{"compound": "(0001) plane of graphite", "system": "one impact of a neutral 14 eV Ar atom, projectile launched 45° from the normal, aimed to miss one top-layer carbon atom by 1.26 Å and another by 0.43 Å, 0 K substrate, taken when the projectile feels the strongest force", "method": "r²SCAN", "remark": "not checked against measurements; one trajectory, not a mean", "potential energy referenced to the undisturbed surface and a distant projectile [eV]": 4.43}
{"compound": "loss of one Cl atom from adsorbed MoCl2 to the Mo(110) surface, leaving MoCl* and Cl*, at a carbon precoverage of 5.3 atoms per nm²", "system": "1.12 nm² surface supercell", "method": "r²SCAN+rVV10//rev-vdW-DF2", "remark": "the same calculation in rev-vdW-DF2 missed its lab check on clean surfaces' barriers; the layer has a lower arrangement that the search missed; the layer rearranges into a higher form than its reference, and a lower one may exist", "ΔEa,app (covered − clean), with gas-phase reference states [eV]": -0.46}